Within MACE-MPA-0+D3(BJ) (machine-learned potential), the v_O⁰ defect (next to 2 Hf and 1 Ti) in Hf₂ZrTiO₈ (hafnium zirconium titanium oxide) (Pm, monoclinic) (24-atom supercell, elemental reference states) is found to have a defect formation enthalpy ΔH_f of 4.84 eV.